Calculations on AgTlInAlF6 [F-43m] with rMS-RPBEl (remark: doubtful: the cell and its end members may not have kept one structure) yield an energy of mixing from AgTl2AlF6 and AgIn2AlF6 in the Fm-3m structure of -0.010 meV/atom.